Calculated properties

formula  space group  case  method  remark  result
monoclinic K2BeO2  No. 14  (010) face, film 11.5 angstroms in thickness  GGA-PBEsol  -  theoretical lowest direct band-gap energy E_dir 2.182 eV
monoclinic Pd2PtZn2O8  No. 12  -  MACE-MPA-0 (machine-learned potential)  -  V/N 11.9 Å3/atom
tetragonal ZnAl3  No. 123  -  WC  doubtful  average vF 10.42 10⁵ m/s
La8P3Se5  R-3m  neutral Se vacancy (site 2 of 3), 32-atom cell  GGA-PBEsol  -  D(E) averaged from about 0.4 eV below to about 0.4 eV above EF 0.513 states/eV per atom
tetragonal NiAu4Ag  No. 123  -  MACE-MPA-0 (machine-learned potential)  -  B0 125 GPa
KNa2YCl6  R3  neutral Na vacancy (site 1 of 2), 30-atom cell, from the pure elements  GGA-PBEsol  -  ΔEf 4.94 eV
monoclinic In4S2Se3Te  No. 6  -  r2SCAN+D4  doubtful: the gap is so narrow that the bands may be inverted  CBM effective mass 0.32 m_0
Li8SrCaBi4  P2/m  -  DD-RSH-CAM  -  theoretical E_gap 0.84 eV
PbTe  P63/mmc  (11-20) surface, 9.0 Å film  PET-OMat-S (machine-learned potential)  -  surface energy σ 0.21 J/m²
tetragonal TiMn2Al  No. 123  v_Ti (q = 0), 32-atom supercell, elemental reference states  GGA-PBEsol  doubtful  ΔEf 3.77 eV
double perovskite Ba2MgTeO6  -  Sc_Ba, substituted fraction x = 1/8  r2SCAN meta-GGA  -  substitutional energy 2.10 eV
Nb2PtNi  P4/mmm  Al substituting for Ni, 1 in 8  HSE06 hybrid DFT  -  D(E) averaged from about 0.4 eV below to about 0.4 eV above EF 0.487 states/eV per atom